Relaxed structures from a DFT study of Br on Te's site in Bi3SbTe6 (R-3m)

They can include metastable forms and reference structures, such as a clean host or a free molecule. Learned potentials proposed many of the starting structures, and made any amorphous part.

A periodic cell (Bi18BrSb6Te35, charge -1), relaxed in DD-RSH-CAM with forces of up to 0.10 eV/Å left:
60
Lattice="-4.3691 -2.5225 -10.4233 8.7383 5.045 -10.4233 0 -15.1351 0" pbc="T T T"
Te 4.36 -5.058 -20.82
Sb 4.333 -7.583 -18.88
Bi 4.219 0.498 -18.705
Te 2.267 -6.351 -17.137
Te 4.361 -10.015 -16.979
Te 4.34 -2.498 -17.026
Te 1.95 -14.007 -16.863
Te 6.44 -8.77 -14.259
Te 0.101 -5.08 -14.314
Te 4.345 2.509 -14.265
Te 4.37 -5.12 -14.157
Te 0.007 -12.633 -14.139
Te 2.204 -8.772 -14.108
Te 6.613 -1.274 -14.107
Te 2.169 -1.246 -14.139
Bi -2.061 -3.81 -12.69
Bi 6.497 3.751 -12.627
Sb 0.033 0.018 -12.487
Bi -2.165 -11.339 -12.428
Bi 2.23 -11.296 -12.389
Sb 4.392 -7.552 -12.447
Bi -0.05 -7.517 -12.401
Bi 6.573 -3.853 -12.401
Bi 2.206 -3.773 -12.427
Bi 4.44 0.012 -12.39
Te -2.225 -13.932 -10.46
Te -0.069 -2.528 -10.459
Te 4.379 -2.534 -10.451
Te -0.005 -10.077 -10.45
Te 4.457 -10.098 -10.412
Te 6.607 -6.43 -10.407
Te 2.169 -6.308 -10.396
Te -2.265 -6.199 -10.406
Te 2.169 1.252 -10.419
Te 6.59 1.341 -10.411
Sb -0.031 -5.068 -8.455
Bi -0.087 -12.639 -8.422
Bi 2.26 -8.811 -8.353
Bi 2.119 -1.324 -8.422
Bi 6.607 -1.205 -8.352
Sb 4.287 2.476 -8.423
Bi 6.91 -9.207 -8.283
Bi -2.271 -8.735 -8.344
Bi 4.407 -5.169 -8.344
Bi -2.332 -1.346 -8.23
Te -2.268 -11.364 -6.73
Te 2.196 -11.408 -6.708
Te 0.004 -7.475 -6.714
Te 2.132 -3.85 -6.729
Te -0.052 -0.031 -6.666
Te 4.325 0.038 -6.709
Te 4.377 -7.607 -6.603
Te -2.124 -3.828 -6.555
Te 0.018 -9.986 -3.892
Te 2.303 1.328 -3.888
Te -0.005 -2.65 -3.836
Te 2.121 -6.268 -3.733
Bi 0.039 -12.494 -2.268
Sb 0.025 -5.033 -2.024
Br 0.124 0.071 -0.649
